crystal	space group	system	theory	result	experimental value
monoclinic Ag₂PtO₃	Cm	-	r2SCAN	ρ 9.31 g/cc; formation energy with respect to competing phases 21 meV per atom; cohesion energy 3.68 eV/atom	-
tetragonal NdTeF	P4/nmm	-	HSE06	E_form -2.8 eV/atom	-
ThAl4C4	P-3m1	-	r2SCAN	magnetization M 0.0 μ_B/atom	-
monoclinic NaAsSe₂	Cc	-	r2SCAN+rVV10	bulk elastic modulus 20 GPa	-
orthorhombic Sc₃ZnAl₇Ge	Pmmm	(112) face	r2SCAN	work function Φ 4.2 eV	-
tetragonal Li₅Sc₄TaIr₄HgSn₅	I4̄	-	r2SCAN	bulk elastic modulus 119 GPa	-
monoclinic BiSc₃Mo₂O₁₂	P2/c	temperature: 300	Boltzmann equation in PET-MAD, on a structure that the potential relaxed and DFT didn't	off-diagonal fraction κOD/κL at room temperature (phonon Boltzmann transport, MLFF) 45.39 %; τ_4ph⁻¹/τ_tot⁻¹ for heat-carrying phonons at room temperature (machine-learned potential, Boltzmann equation) 8.5 %; MLIP-BTE mean free path Λ50 at 50% thermal conductivity accumulation at room temperature 2.4 nm; κ_lat (a axis, 300 K, MLIP-BTE) 1.70 W m⁻¹ K⁻¹; κL along b at room temperature (BTE, MLIP) 1.37 W m⁻¹ K⁻¹; lattice thermal conductivity along the c axis at room temperature (BTE, MLIP) 2.00 W m⁻¹ K⁻¹	-
MgBe25Te26	P3	-	r2SCAN	rigidity modulus 40 GPa; tensile modulus 97 GPa	-
orthorhombic MgZn₄O₅	Cmc2₁	-	HSE06	computed energy gap 3.0 eV	Zn0.8Mg0.2O (alloy, wurtzite, P63mc): optical gap = 3.75 eV (film, 300 K, nominal composition, Mg fraction 0.1725 by EDX, Tauc plot of absorption)
WMoTe4	P-6m2	carriers: holes	PBEsol, with HSE06's band energies	hole mobility μh along the most favorable axis, calculated with full matrix elements 1100 cm² V⁻¹ s⁻¹; mobility of holes parallel to the basal plane 1100 cm² V⁻¹ s⁻¹; c-axis hole mobility (tetragonal, trigonal or hexagonal crystal) 270 cm² V⁻¹ s⁻¹; weighted hole mobility μ(m*_DOS/me)^(3/2) 380 cm² V⁻¹ s⁻¹; hole transport relaxation time τh 240 fs; magnitude of the Seebeck coefficient at a hole concentration of 10¹⁸ cm⁻³ in that model 380 μV/K	-
trigonal MgSi₇C₇	P3m1	-	HSE06	atomic volume 11 Å3/atom	-
CsZnAuTe2	Cmme	-	HSE06	computed energy gap 2.2 eV	-